Relaxed structures from a DFT study of interstitial Zn at the perfect 60° dislocation in Si (Fd-3m)

They can include metastable forms and reference structures, such as a clean host or a free molecule. Learned potentials proposed many of the starting structures, and made any amorphous part.

The defect in the dipole's cell (Si576Zn, charge +1), relaxed in r2SCAN:
577
Lattice="18.2425 -18.9558 -1.0481 21.6862 18.9558 0.6063 0 0 15.3992" pbc="T T T"
Si 23.821 -0.396 -0.161
Si 25.963 0.452 -0.157
Si 17.622 -2.756 -0.055
Si 19.834 -16.2 0.01
Si 22.116 -15.399 0.024
Si 15.473 -3.594 0.01
Si 22.103 -3.554 -0.022
Si 24.313 -2.733 0.004
Si 15.491 -15.431 0.06
Si 15.643 -13.08 0.132
Si 22.28 -13.03 0.074
Si 24.552 -12.265 0.117
Si 17.848 -12.248 0.088
Si 17.894 -9.888 0.108
Si 24.597 -9.87 0.116
Si 20.104 -9.082 0.085
Si 13.501 -6.83 0.145
Si 20.049 -6.718 0.056
Si 26.845 -6.64 0.135
Si 15.642 -5.946 0.088
Si 22.261 -5.92 0.058
Si 11.302 -3.172 0.143
Si 13.544 -9.148 0.172
Si 26.853 -9.067 0.177
Si 29.098 -5.747 0.202
Si 29.098 -3.293 0.164
Si 11.345 -9.877 0.338
Si 10.896 -0.924 0.333
Si 31.547 -2.623 0.36
Si 9.132 -6.136 0.478
Si 38.829 -0.428 0.516
Si 32.241 -0.315 0.463
Si 34.52 0.397 0.519
Si 6.916 -6.776 0.599
Si 9.148 -3.852 0.59
Si 34.961 2.732 0.72
Si 4.998 -2.745 0.756
Si 30.806 3.85 0.879
Si 33.031 6.774 0.872
Si 5.441 -0.408 0.968
Si 7.714 0.315 1.039
Si 1.169 0.41 0.974
Si 30.815 6.134 0.99
Si 29.057 0.922 1.125
Si 8.404 2.625 1.136
Si 28.597 9.877 1.129
Si 28.644 3.175 1.269
Si 10.844 3.297 1.347
Si 10.843 5.75 1.303
Si 26.421 6.853 1.286
Si 13.089 9.068 1.326
Si 26.391 9.161 1.283
Si 24.309 13.063 1.348
Si 17.676 5.919 1.439
Si 24.288 5.947 1.387
Si 13.096 6.642 1.368
Si 19.888 6.714 1.435
Si 19.838 9.077 1.404
Si 15.347 9.866 1.383
Si 22.051 9.88 1.375
Si 22.1 12.24 1.395
Si 15.396 12.259 1.384
Si 17.672 13.019 1.417
Si 24.467 15.416 1.421
Si 15.621 2.732 1.503
Si 22.297 2.755 1.539
Si 17.829 3.553 1.523
Si 24.445 3.595 1.464
Si 17.845 15.386 1.468
Si 20.131 16.187 1.476
Si 13.973 -0.45 1.683
Si 20.521 -0.409 1.734
Si 16.11 0.395 1.676
Si 22.693 0.412 1.738
Si 27.203 -0.273 1.792
Si 18.765 -15.398 1.944
Si 18.752 -3.564 1.886
Si 14.376 -2.8 1.929
Si 20.937 -2.755 1.879
Si 16.529 -16.235 1.967
Si 18.935 -13.036 2.003
Si 21.173 -12.234 1.999
Si 21.224 -9.865 2.01
Si 16.798 -9.095 2.037
Si 23.461 -9.073 2.03
Si 16.738 -6.741 2.014
Si 23.423 -6.692 1.994
Si 18.923 -5.925 1.972
Si 25.658 -5.872 2.036
Si 12.365 -3.903 2.049
Si 25.549 -3.485 1.96
Si 27.792 -2.591 2.028
Si 14.581 -12.261 2.063
Si 14.615 -9.924 2.094
Si 27.977 -9.913 2.12
Si 12.439 -6.184 2.121
Si 30.23 -6.606 2.153
Si 10.242 -9.154 2.299
Si 32.522 -5.869 2.255
Si 32.647 -3.481 2.293
Si 34.999 -2.758 2.349
Si 31.164 0.706 2.287
Si 10.234 -6.856 2.365
Si 35.533 -0.431 2.43
Si 37.794 0.381 2.449
Si 8.13 -2.949 2.549
Si 5.869 -5.964 2.55
Si 5.944 -3.638 2.651
Si 31.764 2.938 2.745
Si 33.968 3.611 2.657
Si 10.847 -0.894 2.778
Si 34.063 5.942 2.766
Si 2.204 -0.398 2.903
Si 4.489 0.408 2.939
Si 8.57 -0.666 2.96
Si 4.961 2.746 2.998
Si 29.718 6.849 2.955
Si 29.702 9.146 3.025
Si 7.305 3.471 3.064
Si 7.424 5.862 3.099
Si 27.613 3.824 3.242
Si 27.53 6.122 3.188
Si 9.712 6.607 3.204
Si 11.964 9.914 3.232
Si 25.318 9.921 3.227
Si 12.149 2.631 3.328
Si 14.286 5.884 3.314
Si 23.193 6.73 3.319
Si 16.483 9.077 3.317
Si 23.139 9.084 3.294
Si 18.723 9.862 3.33
Si 18.778 12.23 3.341
Si 25.352 12.251 3.261
Si 21.019 13.029 3.332
Si 25.553 2.83 3.404
Si 14.395 3.501 3.392
Si 21.008 5.919 3.367
Si 16.521 6.697 3.352
Si 21.199 15.39 3.393
Si 23.443 16.22 3.373
Si 12.687 0.311 3.51
Si 18.991 2.752 3.47
Si 21.176 3.56 3.452
Si 17.222 -0.418 3.641
Si 19.387 0.406 3.639
Si 23.886 -0.382 3.685
Si 26.036 0.513 3.675
Si 22.108 -3.547 3.825
Si 17.634 -2.762 3.802
Si 19.829 -16.195 3.861
Si 15.474 -15.427 3.899
Si 22.11 -15.391 3.872
Si 22.277 -13.024 3.923
Si 17.846 -12.249 3.935
Si 20.104 -9.081 3.933
Si 20.052 -6.715 3.902
Si 15.642 -5.953 3.943
Si 22.265 -5.915 3.905
Si 15.486 -3.598 3.855
Si 11.222 -2.995 3.857
Si 24.323 -2.727 3.851
Si 15.636 -13.074 3.971
Si 24.549 -12.26 3.963
Si 17.893 -9.887 3.956
Si 24.596 -9.867 3.963
Si 26.852 -9.066 4.024
Si 13.515 -6.87 4.049
Si 26.843 -6.64 3.982
Si 29.091 -5.742 4.049
Si 29.085 -3.286 4.006
Si 13.547 -9.18 4.05
Si 11.342 -9.902 4.191
Si 31.513 -2.619 4.2
Si 32.134 -0.291 4.198
Si 9.14 -6.096 4.317
Si 34.463 0.409 4.326
Si 6.926 -6.76 4.445
Si 9.139 -3.798 4.416
Si 38.816 -0.429 4.369
Si 5.023 -2.745 4.623
Si 34.936 2.736 4.553
Si 29.205 0.664 4.722
Si 30.793 3.815 4.72
Si 33.021 6.747 4.723
Si 1.143 0.419 4.818
Si 30.803 6.104 4.843
Si 5.546 -0.42 4.861
Si 7.887 0.294 4.978
Si 8.438 2.631 4.998
Si 28.605 9.886 4.981
Si 28.7 2.945 5.074
Si 26.443 6.828 5.136
Si 26.405 9.146 5.134
Si 10.859 3.305 5.206
Si 10.85 5.756 5.157
Si 24.299 5.944 5.241
Si 13.099 6.646 5.219
Si 13.089 9.072 5.176
Si 15.345 9.869 5.233
Si 22.052 9.877 5.228
Si 22.103 12.238 5.249
Si 15.393 12.263 5.234
Si 24.314 13.061 5.208
Si 15.61 2.73 5.35
Si 24.451 3.591 5.332
Si 17.673 5.912 5.291
Si 19.887 6.708 5.288
Si 19.838 9.074 5.256
Si 17.669 13.021 5.267
Si 17.84 15.387 5.318
Si 24.483 15.417 5.283
Si 20.124 16.186 5.325
Si 22.303 2.754 5.391
Si 17.826 3.544 5.373
Si 13.841 -0.499 5.502
Si 16.007 0.38 5.506
Si 20.553 -0.409 5.578
Si 22.72 0.413 5.578
Si 18.758 -3.568 5.74
Si 20.942 -2.757 5.73
Si 27.21 -0.3 5.66
Si 16.513 -16.232 5.81
Si 18.755 -15.401 5.794
Si 23.417 -6.699 5.844
Si 18.931 -5.927 5.823
Si 12.29 -3.741 5.811
Si 25.534 -3.501 5.814
Si 14.376 -2.808 5.765
Si 18.93 -13.039 5.853
Si 14.591 -12.278 5.918
Si 21.169 -12.238 5.85
Si 21.22 -9.868 5.86
Si 16.802 -9.096 5.888
Si 23.458 -9.08 5.879
Si 16.746 -6.74 5.864
Si 12.387 -6.066 5.937
Si 25.651 -5.884 5.885
Si 27.773 -2.62 5.881
Si 14.629 -9.951 5.953
Si 27.977 -9.908 5.969
Si 30.228 -6.599 5.999
Si 10.239 -9.156 6.141
Si 32.518 -5.856 6.099
Si 32.637 -3.462 6.136
Si 10.221 -6.851 6.204
Si 34.991 -2.75 6.195
Si 31.332 0.707 6.165
Si 35.483 -0.417 6.26
Si 37.766 0.384 6.293
Si 5.887 -5.958 6.405
Si 8.192 -2.948 6.423
Si 5.989 -3.628 6.515
Si 33.979 3.618 6.514
Si 31.772 2.967 6.607
Si 34.068 5.944 6.621
Si 2.18 -0.393 6.729
Si 4.447 0.42 6.747
Si 4.958 2.752 6.838
Si 29.717 6.828 6.807
Si 8.775 -0.723 6.918
Si 7.304 3.486 6.903
Si 7.422 5.873 6.943
Si 29.7 9.131 6.874
Si 27.646 3.708 7.047
Si 27.55 6.031 7.018
Zn 29.117 0.459 7.122
Si 9.711 6.614 7.052
Si 23.145 9.083 7.145
Si 11.964 9.919 7.081
Si 25.332 9.905 7.079
Si 25.369 12.244 7.113
Si 12.152 2.599 7.186
Si 14.393 3.49 7.244
Si 14.283 5.876 7.165
Si 21.014 5.916 7.216
Si 16.517 6.693 7.201
Si 23.201 6.729 7.17
Si 16.48 9.073 7.165
Si 18.719 9.86 7.178
Si 18.773 12.228 7.189
Si 21.013 13.027 7.18
Si 21.19 15.388 7.239
Si 23.427 16.224 7.214
Si 18.994 2.75 7.318
Si 25.559 2.782 7.261
Si 21.181 3.555 7.305
Si 12.754 0.285 7.431
Si 17.214 -0.416 7.453
Si 23.855 -0.404 7.541
Si 19.39 0.401 7.465
Si 17.624 -2.759 7.644
Si 26.005 0.455 7.572
Si 19.829 -16.198 7.708
Si 22.113 -15.398 7.723
Si 15.473 -3.597 7.708
Si 22.101 -3.558 7.678
Si 24.311 -2.743 7.705
Si 15.475 -15.432 7.755
Si 15.637 -13.081 7.83
Si 22.278 -13.03 7.773
Si 17.844 -12.25 7.786
Si 24.551 -12.265 7.815
Si 17.891 -9.89 7.807
Si 24.596 -9.871 7.814
Si 20.102 -9.084 7.784
Si 13.498 -6.837 7.844
Si 20.048 -6.72 7.755
Si 26.84 -6.642 7.834
Si 15.64 -5.95 7.787
Si 22.26 -5.924 7.757
Si 11.3 -3.177 7.842
Si 13.539 -9.156 7.872
Si 26.851 -9.068 7.875
Si 29.091 -5.744 7.901
Si 29.079 -3.285 7.868
Si 11.339 -9.893 8.039
Si 10.895 -0.929 8.032
Si 31.522 -2.615 8.06
Si 32.166 -0.292 8.143
Si 9.13 -6.144 8.177
Si 38.813 -0.424 8.214
Si 34.474 0.407 8.201
Si 6.916 -6.789 8.3
Si 9.147 -3.858 8.289
Si 34.937 2.736 8.413
Si 4.998 -2.743 8.455
Si 30.797 3.81 8.602
Si 33.023 6.755 8.575
Si 5.442 -0.408 8.668
Si 7.715 0.315 8.738
Si 1.158 0.414 8.673
Si 30.808 6.101 8.701
Si 8.404 2.625 8.836
Si 28.601 9.86 8.831
Si 28.674 3.037 9.017
Si 10.844 3.297 9.046
Si 10.843 5.751 9.002
Si 26.466 6.76 8.98
Si 13.088 9.07 9.022
Si 26.413 9.092 8.976
Si 24.308 13.066 9.043
Si 17.676 5.917 9.137
Si 24.302 5.928 9.09
Si 13.095 6.643 9.066
Si 19.888 6.711 9.133
Si 19.838 9.075 9.102
Si 15.344 9.87 9.079
Si 22.05 9.878 9.073
Si 22.1 12.238 9.094
Si 15.392 12.265 9.077
Si 17.668 13.024 9.115
Si 24.466 15.419 9.118
Si 15.621 2.73 9.201
Si 22.309 2.745 9.244
Si 17.83 3.551 9.221
Si 24.462 3.578 9.181
Si 17.838 15.392 9.165
Si 20.125 16.189 9.175
Si 13.974 -0.453 9.379
Si 20.533 -0.413 9.433
Si 16.112 0.393 9.37
Si 22.712 0.402 9.444
Si 29.084 0.791 9.391
Si 18.757 -15.4 9.641
Si 18.751 -3.566 9.586
Si 14.375 -2.804 9.627
Si 20.936 -2.76 9.58
Si 27.115 -0.329 9.6
Si 16.519 -16.237 9.661
Si 18.931 -13.039 9.701
Si 21.169 -12.238 9.698
Si 21.219 -9.87 9.71
Si 16.799 -9.095 9.737
Si 23.456 -9.082 9.729
Si 16.738 -6.742 9.713
Si 23.414 -6.704 9.695
Si 18.922 -5.926 9.671
Si 25.647 -5.891 9.738
Si 12.364 -3.908 9.748
Si 25.528 -3.512 9.666
Si 27.764 -2.629 9.746
Si 14.585 -12.259 9.765
Si 14.616 -9.923 9.794
Si 27.976 -9.913 9.819
Si 30.229 -6.608 9.847
Si 12.437 -6.19 9.821
Si 32.52 -5.868 9.948
Si 10.238 -9.167 10
Si 32.642 -3.479 9.987
Si 34.991 -2.755 10.048
Si 10.231 -6.866 10.064
Si 35.495 -0.424 10.124
Si 37.77 0.382 10.145
Si 31.293 0.686 10.108
Si 5.869 -5.965 10.245
Si 8.13 -2.949 10.247
Si 5.945 -3.639 10.348
Si 33.982 3.62 10.371
Si 10.849 -0.895 10.476
Si 31.785 2.947 10.478
Si 34.068 5.948 10.474
Si 2.201 -0.395 10.598
Si 4.487 0.409 10.636
Si 8.572 -0.666 10.659
Si 4.96 2.747 10.695
Si 29.714 6.821 10.667
Si 29.699 9.124 10.729
Si 7.304 3.471 10.763
Si 7.424 5.863 10.797
Si 27.547 6.034 10.918
Si 9.711 6.606 10.903
Si 11.964 9.912 10.929
Si 25.322 9.911 10.898
Si 25.354 12.243 10.945
Si 12.149 2.63 11.026
Si 27.644 3.71 11.011
Si 14.285 5.884 11.011
Si 16.519 6.697 11.048
Si 23.196 6.726 11.012
Si 16.482 9.078 11.012
Si 23.141 9.08 10.989
Si 18.721 9.863 11.026
Si 18.776 12.231 11.036
Si 21.017 13.031 11.028
Si 25.552 2.785 11.128
Si 14.395 3.501 11.089
Si 21.176 3.558 11.149
Si 21.009 5.917 11.061
Si 21.198 15.391 11.089
Si 23.44 16.223 11.068
Si 12.688 0.311 11.207
Si 18.99 2.751 11.167
Si 17.219 -0.419 11.337
Si 19.384 0.404 11.333
Si 23.854 -0.403 11.424
Si 22.097 -3.559 11.528
Si 17.633 -2.762 11.501
Si 25.998 0.466 11.47
Si 19.826 -16.196 11.557
Si 15.482 -15.431 11.602
Si 22.108 -15.393 11.57
Si 22.275 -13.026 11.622
Si 17.846 -12.251 11.636
Si 20.102 -9.085 11.633
Si 20.046 -6.72 11.602
Si 15.642 -5.953 11.642
Si 22.258 -5.925 11.606
Si 15.485 -3.598 11.554
Si 11.223 -2.995 11.555
Si 24.309 -2.744 11.559
Si 15.638 -13.077 11.672
Si 24.548 -12.262 11.663
Si 17.891 -9.89 11.656
Si 24.595 -9.87 11.663
Si 26.851 -9.071 11.725
Si 13.514 -6.871 11.749
Si 26.84 -6.647 11.684
Si 29.083 -3.311 11.712
Si 13.547 -9.181 11.751
Si 29.094 -5.759 11.75
Si 11.341 -9.904 11.894
Si 31.525 -2.647 11.912
Si 9.14 -6.095 12.015
Si 32.169 -0.335 11.995
Si 6.926 -6.757 12.141
Si 9.139 -3.797 12.114
Si 38.81 -0.428 12.061
Si 34.473 0.402 12.057
Si 5.023 -2.744 12.319
Si 34.945 2.735 12.265
Si 33.019 6.744 12.431
Si 1.14 0.417 12.513
Si 30.806 3.791 12.465
Si 5.545 -0.419 12.557
Si 30.804 6.087 12.557
Si 7.887 0.295 12.675
Si 8.438 2.632 12.696
Si 28.603 9.89 12.675
Si 26.425 6.854 12.806
Si 26.397 9.165 12.813
Si 10.86 3.305 12.905
Si 10.85 5.756 12.856
Si 24.293 5.945 12.938
Si 13.099 6.645 12.917
Si 13.09 9.07 12.874
Si 15.346 9.868 12.929
Si 22.051 9.879 12.92
Si 22.102 12.24 12.943
Si 15.394 12.262 12.929
Si 24.314 13.061 12.893
Si 15.608 2.731 13.047
Si 28.717 2.97 12.966
Si 24.444 3.591 13.032
Si 17.672 5.914 12.987
Si 19.886 6.71 12.981
Si 19.837 9.075 12.95
Si 17.669 13.02 12.964
Si 17.841 15.387 13.014
Si 24.483 15.417 12.975
Si 20.124 16.187 13.022
Si 22.295 2.756 13.09
Si 17.823 3.546 13.069
Si 13.84 -0.497 13.201
Si 16.006 0.382 13.203
Si 20.523 -0.413 13.282
Si 22.678 0.411 13.287
Si 18.754 -3.569 13.441
Si 20.937 -2.759 13.432
Si 27.227 -0.325 13.412
Si 16.523 -16.232 13.513
Si 18.762 -15.401 13.495
Si 23.415 -6.702 13.546
Si 18.929 -5.928 13.523
Si 12.291 -3.736 13.51
Si 25.535 -3.507 13.514
Si 14.378 -2.805 13.465
Si 18.932 -13.04 13.553
Si 14.599 -12.274 13.619
Si 21.171 -12.238 13.55
Si 21.219 -9.87 13.561
Si 16.804 -9.094 13.588
Si 23.457 -9.082 13.58
Si 16.746 -6.739 13.564
Si 12.389 -6.06 13.637
Si 25.65 -5.888 13.588
Si 27.782 -2.638 13.585
Si 14.632 -9.948 13.654
Si 27.977 -9.911 13.67
Si 30.232 -6.609 13.701
Si 10.243 -9.142 13.84
Si 32.524 -5.873 13.803
Si 32.651 -3.487 13.842
Si 10.224 -6.84 13.904
Si 34.999 -2.759 13.897
Si 31.379 0.655 13.945
Si 35.51 -0.427 13.973
Si 37.784 0.383 13.996
Si 5.886 -5.953 14.1
Si 8.192 -2.945 14.121
Si 29.089 0.885 14.077
Si 5.989 -3.624 14.212
Si 34.007 3.625 14.227
Si 31.82 2.94 14.327
Si 34.078 5.951 14.326
Si 2.181 -0.397 14.424
Si 4.447 0.418 14.444
Si 4.957 2.751 14.536
Si 29.71 6.854 14.504
Si 8.775 -0.721 14.616
Si 7.303 3.485 14.603
Si 7.422 5.872 14.643
Si 29.703 9.152 14.57
Si 27.504 6.174 14.73
Si 27.576 3.891 14.77
Si 9.711 6.612 14.753
Si 23.141 9.091 14.84
Si 11.965 9.913 14.781
Si 25.322 9.925 14.763
Si 25.364 12.258 14.804
Si 12.153 2.601 14.886
Si 14.393 3.492 14.944
Si 14.283 5.878 14.865
Si 21.008 5.922 14.913
Si 16.518 6.694 14.9
Si 23.192 6.738 14.863
Si 16.481 9.075 14.864
Si 18.721 9.86 14.876
Si 18.775 12.228 14.887
Si 21.015 13.027 14.878
Si 21.192 15.387 14.936
Si 23.43 16.219 14.911
Si 18.986 2.753 15.017
Si 25.56 2.798 14.955
Si 21.17 3.562 15
Si 12.755 0.287 15.131
Si 17.202 -0.415 15.156
Si 19.373 0.404 15.169
